First-principles data

MACE-MPA-0 (machine-learned potential) run on ordered Al0.75Ga0.25N in Pm-3m finished: E_f = -0.92 eV atom⁻¹
PET-OMAD-S (machine-learned potential) run on ordered In0.5Sc0.5N in P-4m2 finished: E_f = -0.86 eV atom⁻¹